Simulation summary

TaNbN [No. 156]
functional: SevenNet-0 (machine-learned potential)
B0: 257 GPa

RhCo [No. 187]
functional: PET-OMat-S (machine-learned potential)
B0: 140 GPa

In2AlGaS6 [R3]
functional: PET-MAD-S 1.6 (machine-learned potential)
B0: 84 GPa

In2TeS2 [No. 9]
functional: GGA-PBEsol
B0: 24 GPa

selenium monosulfide (SeS) [No. 123]
functional: rev-vdW-DF2
B0: 78 GPa

MgZnSi2O6 [R3]
functional: GGA-PBE
B0: 184 GPa

In2AlGaP2As2 [No. 42]
functional: GGA-PBEsol
B0: 69 GPa

Cu2IrOsO6 [No. 148]
functional: SevenNet-0 (machine-learned potential)
B0: 212 GPa

Mn2RuPtP2 [No. 31]
functional: GGA-PBEsol
B0: 204 GPa

Sc3In2GaN6 [No. 12]
functional: MACE-MPA-0 (machine-learned potential)
B0: 180 GPa

GaBP2 [No. 160]
functional: LDA
B0: 117 GPa

TiTaRuCo [No. 99]
functional: GGA-PBEsol
B0: 215 GPa